Q: What does DFT-LDA give for Zr6CN5 (C2/m) (+0.5% biaxial strain in the (010) plane)?
A: The density of states within about 0.4 eV of the Fermi energy is 0.298 states/eV per atom.

Task: estimate the GFN1-xTB (tight binding) result for NbMoSe4 (P-6m2) (-2.4% biaxial strain in the (0001) plane) (remark: doubtful: it relaxed to a cell whose proportions differ from the given one's by over 8%).
Answer: density of states within about 0.2 eV of the Fermi energy 0.788 states/eV per atom, total energy per atom referenced to zero strain 9.101 meV per atom and mean biaxial stress (tension positive) -3.417 GPa